Ag2BiTeI3 (Cm) by r2SCAN+rVV10 -> V/N 35.8 A^3/atom
Li6AlP3 (Imm2) by LAK -> V/N 15.1 A^3/atom